According to DFT (PBEsol), arsenic on the nitrogen site (site 2 of 6) in TaW4MoN6 (space group P3m1) (1/24 substitution) has a ΔE_sub of 0.9 eV.